First-principles data

compound, space group, case, functional, ionization energy [eV]
In6Te2Se3S, No. 8, "two-dimensional crystal, layer count 1", r2SCAN+D3(BJ), 6.0